Nb2Te9 in C2/c; r²SCAN+D3(BJ); average of the 9 shortest interatomic distances from the Nb site 2.904 Å